* amorphous InGaZnO4, O atom (bonded to 2 In, 1 Ga and 1 Zn; 3.27 Å from the defect) at an O vacancy (charge 0; the missing O was bonded to 2 In and 1 Zn; nearest metals In at 1.8 Å, In at 1.8 Å, Zn at 2.9 Å, Zn at 3.4 Å and Ga at 3.6 Å): DFT-r2SCAN (remark: not checked against measurements; a learned potential made the glass; with the core hole its sign may differ) initial-state O 1s core-level binding energy shift relative to the O average in the defect-free film -0.06 eV, O 1s BE shift (initial state only, same atom, defective minus pristine) -0.36 eV